Calculations on the aqueous reaction H2O + [B(OH)3(OSiH3)]⁻ → [B(OH)4]⁻ + SiH3(OH) (undissociated molecules at 1 mol/L in pure water, no explicit solvent) with DLPNO-CCSD(T)/CBS//B3LYP-D4 plus ωB97M-V/SMD solvation (remark: checked against only a few measurements) yield a reaction Gibbs energy Δ_rG at 25 °C of 7.4 kJ/mol.